DFT results

We ran HISS on orthorhombic lanthanum copper oxide and found that its density of states N(E) averaged over approximately EF ± 0.4 eV is 0.103 states/eV per atom. We ran r2SCAN+SOC on a Ta substitutional on Sc (3-fold site) in Sc4P3Te (P63/mmc, #194) (doped with 12.5% tantalum) and found that its density of states N(E) averaged over approximately EF ± 0.4 eV is 0.326 states/eV per atom. When a neutral Ti-site vacancy in TiWP2 (P-3m1, #164) (periodic cell with 36 atoms) is calculated with BEEF-vdW, the density of states N(E) averaged over approximately EF ± 0.4 eV is 0.495 states/eV per atom. We ran vdW-DF2 on CsRbCd2Sb2 (P4mm, #99) and found that its density of states N(E) averaged over approximately EF ± 0.4 eV is 0.138 states/eV per atom. We ran HSE03 on Lu substituting for Zr (7-fold site) in Zr5Te4 (I4/m) (1 in 15) and found that its density of states N(E) averaged over approximately EF ± 0.4 eV is 0.579 states/eV per atom. We ran DFT (LDA) on Rh3Pd (P4/mmm, #123) and found that its density of states N(E) averaged over approximately EF ± 0.4 eV is 1.495 states/eV per atom. When rock-salt HfC (Fm-3m) is calculated with DFT (LDA), the density of states N(E) averaged over approximately EF ± 0.4 eV is 0.149 states/eV per atom. When Lu substituting for Y (6-fold site) in Y7RuI12 (R-3) (1 in 14) is calculated with DFT-PBEsol, the density of states N(E) averaged over approximately EF ± 0.4 eV is 0.503 states/eV per atom, the spin polarisation of the electronic states near the Fermi level is -5.71 %, the total spin moment ms of the cell is 1.827 Bohr magnetons and the largest atomic spin magnetic moment is 0.053 Bohr magnetons. When a neutral O-site vacancy in SrRuO3 (monostrontium ruthenate) (R-3c, #167) (periodic cell with 30 atoms) is calculated with DFT-HSE06, the density of states N(E) averaged over approximately EF ± 0.4 eV is 0.059 states/eV per atom, the spin polarisation of the electronic states near the Fermi level is -81.95 %, the total spin moment ms of the cell is 12 Bohr magnetons and the largest atomic spin magnetic moment is 1.337 Bohr magnetons. When a neutral Mo vacancy (site 2 of 3) in Nb6Mo5Co (C2/m) (24-atom cell) is calculated with DFT-PBEsol, the density of states N(E) averaged over approximately EF ± 0.4 eV is 0.768 states/eV per atom. We ran BEEF-vdW on a neutral Yb-site vacancy in LiYbCu2P2 (P-3m1, #164) (periodic cell with 24 atoms) and found that its density of states N(E) averaged over approximately EF ± 0.4 eV is 0.307 states/eV per atom. We ran DFT-PBEsol on a neutral In-on-La antisite (next to 2 In and 10 La) in La7In (Fm-3m, #225) (periodic cell with 32 atoms) and found that its density of states N(E) averaged over approximately EF ± 0.4 eV is 1.384 states/eV per atom. When L12 TiPd3 is calculated with TM, the density of states N(E) averaged over approximately EF ± 0.4 eV is 0.826 states/eV per atom. When In8TeSeS2 (Cm) is calculated with DFT-r2SCAN, the density of states N(E) averaged over approximately EF ± 0.4 eV is 0.262 states/eV per atom and the alloy formation enthalpy from the C2/m parent compounds In4TeS and In4SeS is 2.822 meV/atom. When a neutral W-site vacancy (site 2 of 2) in NbW4CrN6 (P-6m2, #187) (periodic cell with 48 atoms) is calculated with DFT-r2SCAN (remark: not the ground state), the density of states N(E) averaged over approximately EF ± 0.4 eV is 0.452 states/eV per atom, the spin polarisation of the electronic states near the Fermi level is 15.92 %, the total spin moment ms of the cell is 7.473 Bohr magnetons and the largest atomic spin magnetic moment is 2.469 Bohr magnetons. We ran DFT-PBEsol on Bi6SbAs3Se4 (P1, #1) and found that its density of states N(E) averaged over approximately EF ± 0.4 eV is 0.322 states/eV per atom and its alloy formation enthalpy from the C2/m parent compounds Bi3Sb2Se2 and Bi3As2Se2 is 4.035 meV/atom. When a Br substitutional on Te in Co2AuTe4 (I41/amd, #141) (site fraction 1/16) is calculated with r2SCAN+SOC, the density of states N(E) averaged over approximately EF ± 0.4 eV is 0.318 states/eV per atom. When V12Ga3Sn (Pmmm, #47) is calculated with MS-B86bl, the density of states N(E) averaged over approximately EF ± 0.4 eV is 1.297 states/eV per atom. When a P substitutional on As (9-fold site) in CaRh6As4 (P-6m2, #187) (site fraction 1/12) is calculated with DFT-PBEsol, the density of states N(E) averaged over approximately EF ± 0.4 eV is 0.461 states/eV per atom. We ran DFT-r2SCAN on CrTi2TaN4 (P2/m, #10) and found that its density of states N(E) averaged over approximately EF ± 0.4 eV is 0.472 states/eV per atom, its spin polarisation of the electronic states near the Fermi level is 13.82 % and its largest atomic spin magnetic moment is 2.525 Bohr magnetons. When a B substitutional on C (next to 6 Hf) in Hf2ZrC2N (P3m1, #156) (doped with 25% boron) is calculated with DFT-PBEsol, the density of states N(E) averaged over approximately EF ± 0.4 eV is 0.240 states/eV per atom. When a neutral Fe-site vacancy in Fe4AlSi3 (P4/mmm, #123) (periodic cell with 32 atoms) is calculated with HSEsol, the density of states N(E) averaged over approximately EF ± 0.4 eV is 0.210 states/eV per atom. When a neutral Se vacancy (site 3 of 7) in TaSn3SSe7 (Pm) (24-atom cell) is calculated with r2SCAN+D3(BJ)-ATM, the density of states N(E) averaged over approximately EF ± 0.4 eV is 0.310 states/eV per atom. When BaCaLaN2 (P2/m, #10) is calculated with vdW-DF-cx, the density of states N(E) averaged over approximately EF ± 0.4 eV is 0.282 states/eV per atom.